Simulation summary

At the HSE06 level, tetragonal KAgC₂ [P4/mmm] shows a cell volume per atom of 24.7 Å³ per atom.
According to LDA, hexagonal ScCu₂Sn₃ [P6/mmm] has a cell volume per atom of 20.8 Å³ per atom.
At the r²SCAN level, monoclinic HfZr₂Ti₆CN₂ [Cm] shows a cell volume per atom of 15.3 Å³ per atom.
According to PET-OMAD-S+D3(BJ) (machine-learned potential), hexagonal AlS [P6₃/mmc] (at 1.5 GPa) has a cell volume per atom of 19.6 Å³ per atom.
According to r²SCAN, rhombohedral Zn₂Mg₂SeTe₃ [R3m] (+2% uniaxial strain along [11-20]) has a cell volume per atom of 29.5 Å³ per atom.
According to AM05, monoclinic Na₄AlInI₆ [C2/m] has a cell volume per atom of 35.9 Å³ per atom.
At the HSE06 level, monoclinic Hg₂Ag₃ [C2/m] shows a cell volume per atom of 19.3 Å³ per atom.
According to PBEsol, FeAgNi [I4mm] has a cell volume per atom of 12.9 Å³ per atom.